Simulation summary

Q: What does HSE06 on r2SCAN+rVV10 geometries give for N-bonded Hi⁺ at the (10-10) 180° domain wall in w-AlN (inversion domain boundary of zigzag IDB* type, charge state +1, wall area per defect 93 Å²) (remark: not checked against measurements; the defect partly reverses its neighbours; uncorrected for its images' field, which can attract the wall)?
A: The binding energy to the wall (positive if they attract) is 0.538 eV and the size of its energy difference between the two domains is 0.000 eV.

Q: What does rev-vdW-DF2 give for a 6-atom Mn cluster on bare GaN(10-10) (lowest form found, unreacted with the surface) (remark: the same calculation in r2SCAN+rVV10 missed its lab check; a larger cell may hold a lower, longer shape; the flat form isn't level)?
A: The binding energy per atom against isolated adatoms (positive if bound) is 0.46 eV, the energy to detach one atom as an isolated adatom is 0.30 eV, the binding energy per atom against free atoms (positive if bound) is 2.79 eV, the energy to split into adsorbed clusters of 4 and 2 atoms is 0.86 eV and the energy to split into adsorbed clusters of 3 and 3 atoms is 1.69 eV.